CuCl adsorbed on Al-terminated θ-CuAl2(001) precovered with 15.7 Al per nm², supercell area of 1.46 nm² / rev-vdW-DF2 (remark: the surface itself rearranges; an adsorbed state may be short-lived; it may split as it lands) / shortest Cu–Al bond length between adsorbate and surface 2.43 Å / shortest Cl–Al bond length between adsorbate and surface 2.27 Å / intra-adsorbate Cu–Cl bond length 2.47 Å